An ordered monolayer of the thiol C12H10S (R-SH → RS* + ½ H2, R = biphenyl-4-yl) on clean Cu(100) (surface density 4.51 molecules per nm², 2 in each cell) was studied in BEEF-vdW on rev-vdW-DF2 geometries (remark: not checked against measurements; without the metal adatoms that real thiolates bind), where its monolayer formation energy per molecule from the uncoated substrate and the vapor (negative values favorable) equals -1.51 eV. Within r2SCAN+rVV10, the reaction Ru(EtCp)2 → C14H17Ru* + H* (by C-H scission; Ru(EtCp)2 = bis(ethylcyclopentadienyl)ruthenium) at a full inhibitor layer of benzaldehyde (bound by benzaldehyde → C7H5O* + ½ H2; 2.5 per nm²) on clean Ru(0001) (supercell area of 1.57 nm²) (remark: not checked against measurements; the inhibitors move aside, over an unknown barrier) is found to have a ΔETS (vs. separated reactants) of 1.20 eV, a transition-state energy relative to the adsorbed state of 2.23 eV, an ETS(inhibited) − ETS(uninhibited), each at its best site of 3.49 eV and a reaction energy with the products still adsorbed, referenced to the separated reactants of 0.91 eV. Within rev-vdW-DF2, CH3CH2C(O)CCHCHCH adsorbed on the Co (0001) facet is found to have a shortest interfacial C–Co bond, adsorbate C to surface Co of 1.92 Å, a shortest interfacial O–Co bond, adsorbate O to surface Co of 2.00 Å, a maximum C–C bond distance in the adsorbate of 1.52 Å and an intra-adsorbate C–O bond length of 1.36 Å. Experiment gives Al (fcc, Fm-3m) at ambient pressure a = 4.04 Å (298 K). cubic Al (aluminum) (space group Fm-3m) (P = 8 GPa, hydrostatic and constant) was studied in RPBE, where its lattice parameter a equals 3.947 Å.